First-principles data

SrBiF7 (space group P21/m); DFT (r2SCAN); VB1–VB2 splitting 0.02 eV
B6CdO18SnSr6 (space group R-3); DFT (r2SCAN); VB1–VB2 splitting 0.00 eV
B4BaO12Sb2 (space group C2/c); DFT (r2SCAN); VB1–VB2 splitting 0.00 eV
AuS2Sc (space group C2/c); DFT (r2SCAN); VB1–VB2 splitting 0.06 eV
zeolite ABW-type LiZnAsO4·H2O; DFT (r2SCAN); VB1–VB2 splitting 0.00 eV
BiLaO3 (space group C2/c); DFT (r2SCAN); VB1–VB2 splitting 0.00 eV
CuIn3Sb2Te2 (space group P-4m2); r2SCAN+rVV10; VB1–VB2 splitting 0.00 eV
Na4PmTb3S8 (space group R-3m); DFT (r2SCAN); VB1–VB2 splitting 0.00 eV